Calculated properties

Task: estimate the r2SCAN meta-GGA result for LiY<sub>4</sub>Se<sub>5</sub> [I4/m, #87].
Answer: Y 4d PDOS at E<sub>F</sub> (states/eV/Y atom) 0.66 and Se 4p PDOS at E<sub>F</sub> (states/eV/Se atom) 0.060

Task: estimate the r2SCAN meta-GGA result for Ti2VGa2 [P4/mbm].
Answer: Ti 3d PDOS at E<sub>F</sub> (states/eV/Ti atom) 0.63, V 3d PDOS at E<sub>F</sub> (states/eV/V atom) 0.57, Ga 4s PDOS at E<sub>F</sub> (states/eV/Ga atom) 0.004 and Ga 4p PDOS at E<sub>F</sub> (states/eV/Ga atom) 0.11

Q: What does r2SCAN meta-GGA give for SrCa<sub>5</sub>S<sub>6</sub> [C2/m, #12]?
A: The ΔE<sub>f</sub> is -2.45 eV/atom.

Task: estimate the r2SCAN meta-GGA result for NbRh [P4/mmm, #123].
Answer: Nb 4d PDOS at E<sub>F</sub> (states/eV/Nb atom) 0.96 and Rh 4d PDOS at E<sub>F</sub> (states/eV/Rh atom) 0.42

Task: estimate the r²SCAN+U+rVV10 result for CoPt(NH3)4(C2O4)2·4H2O [I222].
Answer: J<sub>s</sub> 0.092 T

Q: What does r2SCAN meta-GGA give for Nb<sub>2</sub>AuZn [P2<sub>1</sub>/m, #11]?
A: The ρ × λ (worst axis) is 17.2 ×10⁻¹⁶ Ω m².

Q: What does r²SCAN+rVV10 give for α-zirconium nitride bromide?
A: The G is 30.2 GPa, the modulus of elasticity is 73.5 GPa, the Poisson's ratio is 0.22, the mass density is 4.77 g cm⁻³, the bulk modulus of elasticity is 28.6 GPa and the universal elastic anisotropy (A<sub>U</sub>) is 5.7.

Q: What does r²SCAN+rVV10 give for Cs<sub>3</sub>ScPo<sub>3</sub> [C2/m, #12]?
A: The E above hull is 0.0 meV atom⁻¹, the cohesive energy is 3.17 eV/atom, the mass density is 4.94 g cm⁻³ and the spin-orbit-corrected formation energy per atom is -1.109 eV/atom.

Measurements on Sr2SnS4 (orthorhombic) find a density of 3.76 g/cm³ (calculated from X-ray cell).
Task: estimate the r²SCAN+rVV10 result for Sr<sub>2</sub>SnS<sub>4</sub> [Cmmm, #65].
Answer: E above hull 83 meV atom⁻¹, cohesive energy 4.39 eV/atom, mass density 3.49 g cm⁻³ and spin-orbit-corrected formation energy per atom -1.582 eV/atom

Q: What does r²SCAN shifted to the HSE06 gap give for Na<sub>2</sub>CaPaS<sub>4</sub> [P2/m, #10]?
A: The calculated optical absorption onset relative to E<sub>g</sub> is 0.27 eV, the photon energy hν at the 10 per micron onset of direct absorption is 4.74 eV, the α<sub>dir</sub>(589 nm) is 0.024 per μm and the ideal solar conversion efficiency of a 0.5 micron thick PV cell without phonon-assisted absorption is 12.9 %.

Task: estimate the r2SCAN meta-GGA result for RbAcTiO<sub>4</sub> [P2<sub>1</sub>/m, #11].
Answer: calculated band gap 4.26 eV

Task: estimate the r2SCAN meta-GGA result for Ti<sub>2</sub>NbBi [P4/mmm, #123].
Answer: average net Bader charge per Ti atom 0.84 e, average net Bader charge per Nb atom -0.35 e and average net Bader charge per Bi atom -1.33 e

Q: What does r2SCAN meta-GGA give for CaMg<sub>2</sub>CrN<sub>4</sub> [Pmn2<sub>1</sub>, #31]?
A: The nearest-neighbour bond length d(Cr–N) is 1.72 Å, the nearest-neighbour bond length d(Mg–N) is 2.06 Å and the nearest-neighbour bond length d(Ca–N) is 2.31 Å.

Q: What does r²SCAN+rVV10 shifted to the HSE06 gap give for C20H12Cl2HgN2 [P2/c]?
A: The photon energy hν at the 1 per micron onset of direct absorption is 2.85 eV, the calculated optical absorption onset relative to E<sub>g</sub> is 0.03 eV, the photon energy hν at the 10 per micron onset of direct absorption is 2.87 eV, the α<sub>dir</sub>(589 nm) is 0.00 per μm and the ideal solar conversion efficiency of a 0.5 micron thick PV cell without phonon-assisted absorption is 6.1 %.

Q: What does r2SCAN meta-GGA give for Ca<sub>2</sub>BN<sub>2</sub>Cl [Pnma, #62]?
A: The elastic constant C<sub>11</sub> is 102 GPa, the elastic constant C<sub>12</sub> is 40.0 GPa, the elastic constant C<sub>13</sub> is 60.2 GPa, the elastic constant C<sub>22</sub> is 99.4 GPa, the elastic constant C<sub>23</sub> is 44.0 GPa and the elastic constant C<sub>33</sub> is 115 GPa.

Task: estimate the r²SCAN+rVV10 result for BaLaPd<sub>2</sub>Sb<sub>2</sub> [P-3m1, #164].
Answer: Im ε<sub>inter</sub> at ħω = 0.5 eV 23, Im ε<sub>inter</sub> at ħω = 0.75 eV 13, Im ε<sub>inter</sub> at ħω = 1 eV 6.8, Im ε<sub>inter</sub> at ħω = 1.25 eV 6.8, Im ε<sub>inter</sub> at ħω = 1.5 eV 16 and Im ε<sub>inter</sub> at ħω = 2 eV 11